Simulation summary

SCAN gives CaCuAl (space group No. 139) (remark: doubtful: it includes the strain energy of another functional's geometry) an energy relative to the P-62m structure of -23.01 meV/atom.